| compound | space group | system | functional | result | measured |
|---|---|---|---|---|---|
| HfTi2Au | P4/mmm | - | PET-OMat-S (machine-learned potential) | C44 90.75 GPa; Poisson's ratio (Voigt–Reuss–Hill average) 0.329; isotropic aggregate VP 4.075 km s⁻¹; transverse acoustic velocity vT in polycrystalline form 2.058 km s⁻¹; Debye temperature from elastic wave velocities 260.0 K | - |
| β-silicon nitride | - | +1.5% (0001) biaxial strain | DFT (r2SCAN) | a 7.720 Å; cell parameter along the c axis 2.890 Å; calculated density 3.124 g/cm³; mean nearest-neighbour (NN) spacing 1.744 Å; shortest bond length from N to its first coordination sphere 1.743 Å; maximum distance from N to its first-shell neighbors 1.753 Å | unstrained Si3N4 (hexagonal, P63/m): a = 7.608, c = 2.911 Å (298 K, hexagonal form with the shorter c axis); unstrained Si3N4 (β, P63/m): density = 3.2 g/cm³ (whisker) |